DFT results

HfTi3Ge2 (Fmm2) / DFT (r2SCAN) / a-axis lattice constant 5.281 Å / lattice parameter b 5.283 Å / c 14.59 Å / mass per unit volume 7.626 g/cm³ / mean nearest-neighbour distance 2.687 Å / average bond length from Hf to its 5 closest atoms 2.719 Å
MnCo2PdNi4 intermetallic (Pmmm) / DFT (PBEsol) / a-axis lattice constant 3.515 Å / lattice parameter b 3.583 Å / c 7.084 Å / mass per unit volume 9.567 g/cm³ / mean nearest-neighbour distance 2.474 Å / average bond length from Mn to its 12 closest atoms 2.486 Å